Calculated properties

When RhNbO4 [I41md] (at 300 K) is calculated with DFT (r2SCAN), the frequency below which heat is carried (50%) is 82 cm-1 and the frequency below which heat is carried (90%) is 221 cm-1.
When Ba6P3Sb [P2_1/m, No. 11] (evaluated at temperature T = 300 K) is calculated with r2SCAN+rVV10, the frequency below which heat is carried (50%) is 28 cm-1 and the frequency below which heat is carried (90%) is 76 cm-1.
When GaAlN2 [P3m1] (at 300 K) is calculated with DFT (r2SCAN), the frequency below which heat is carried (50%) is 108 cm-1 and the frequency below which heat is carried (90%) is 285 cm-1.
When BaCuO6Te2 [C2/c, No. 15] (evaluated at temperature T = 300 K) is calculated with DFT (r2SCAN), the frequency below which heat is carried (50%) is 41 cm-1 and the frequency below which heat is carried (90%) is 207 cm-1.
We ran r2SCAN+U on MgMnP4O12 [C2/c] (at 300 K) and found that its frequency below which heat is carried (50%) is 58 cm-1 and its frequency below which heat is carried (90%) is 256 cm-1.
When Ba2MgO7Si2 [P-42_1m, No. 113] (evaluated at temperature T = 600 K) is calculated with DFT (r2SCAN), the frequency below which heat is carried (50%) is 47 cm-1 and the frequency below which heat is carried (90%) is 372 cm-1.
We ran r2SCAN+rVV10 on B2H4Li2O8 [P2_1/c, No. 14] (evaluated at temperature T = 300 K) and found that its frequency below which heat is carried (50%) is 73 cm-1 and its frequency below which heat is carried (90%) is 141 cm-1.
We ran DFT (r2SCAN) on rhombohedral EuFO (evaluated at temperature T = 300 K) and found that its frequency below which heat is carried (50%) is 63 cm-1 and its frequency below which heat is carried (90%) is 172 cm-1.
We ran DFT (r2SCAN) on AuHoSn [F-43m, No. 216] (evaluated at temperature T = 600 K) and found that its frequency below which heat is carried (50%) is 45 cm-1 and its frequency below which heat is carried (90%) is 116 cm-1.
When SeTeW [P-3m1, No. 164] (evaluated at temperature T = 300 K) is calculated with r2SCAN+rVV10, the frequency below which heat is carried (50%) is 60 cm-1 and the frequency below which heat is carried (90%) is 98 cm-1.
We ran DFT (r2SCAN) on Li6N4W [P4_2/nmc, No. 137] (evaluated at temperature T = 300 K) and found that its frequency below which heat is carried (50%) is 66 cm-1 and its frequency below which heat is carried (90%) is 279 cm-1.
When PS2ScSe2 [P-1, No. 2] (evaluated at temperature T = 300 K) is calculated with r2SCAN+rVV10, the frequency below which heat is carried (50%) is 36 cm-1 and the frequency below which heat is carried (90%) is 102 cm-1.